## CaO<sub>3</sub> (space group #41)
BEEF-vdW results
orientationally averaged effective hole mass (harmonic average): 2.131 m_0

## hexagonal lanthanum tribromide, Se dopant on a Br site (Se<sub>Br</sub>), 1 in every 18 substituted
r2SCAN results
a-axis length: 8.069 angstrom
c-axis length: 4.506 angstrom
average nearest-neighbor distance at the 3-coordinate dopant site: 3.095 angstrom
volume change per atom: 0.411 %

## Pd<sub>2</sub>AuCu<sub>3</sub> (space group #123), Pt dopant on a Pd site (Pt<sub>Pd</sub>), 1 in every 8 substituted
LDA results
average DOS within approximately ±0.4 eV of the Fermi level: 0.396 states/eV per atom

## Ba<sub>3</sub>Mg<sub>3</sub>CuAu<sub>2</sub> (space group #189)
PBEsol results
formation enthalpy: -0.4 eV/atom

## Mo2TiWS8 (space group P3m1, trigonal), niobium dopant on a molybdenum site (site 1 of 2), 1 out of 6
r2SCAN results
remark: doubtful: it includes the strain energy of another functional's geometry
substitution energy: -0.7 eV

## Au4Cu2Li2Zn (space group C2/m)
HSE06 results
formation enthalpy: -0.3 eV/atom

## MnFe2Ge (space group F-43m)
PET-OMat-S (machine-learned potential) results
aggregate compressional wave velocity V<sub>P</sub>: 4.072 km/s
transverse acoustic velocity v<sub>T</sub> in polycrystalline form: 2.404 km/s
Θ<sub>D</sub> (elastic): 348.6 K

## Pt<sub>6</sub>CuSb (space group #123), Zn dopant on a Pt site (Zn<sub>Pt</sub>) (next to 4 Cu and 8 Pt), 1 in every 24 substituted
PBEsol results
substitution energy: -0.8 eV